Simulation summary

Formula; Space group; System; Functional; Remark; ⁹¹Zr anisotropic hyperfine coupling constant b (A∥ = a + 2b) [MHz]
ordered Hf0.5Zr0.5O2; Pc; Sr–vacancy complex (Sr_Hf–Va_O), polar orthorhombic phase, Hf and Zr in alternate (001) planes, charge +1, spin 1/2, on the O site with 2 Hf and 1 Zr at a mean 2.11 Å, about C1 symmetry, nucleus: Zr with 7 O at 2.06 to 2.29 Å, 2.09 Å from the atom with the most spin; DD-PBE0 on HSE06 geometries; "this charge is never the stable one; the isotropic part lacks core polarization"; 0.49